Simulation summary

Ag₃SbS₄ [Pmn2₁, orthorhombic]; HSE06 with spin–orbit coupling; undoped conductivity over relaxation time (a, 900 K) 0.0036 ×10¹⁸ per Ω m s; undoped conductivity over relaxation time (b, 900 K) 0.0032 ×10¹⁸ per Ω m s; undoped conductivity over relaxation time (c, 900 K) 0.0034 ×10¹⁸ per Ω m s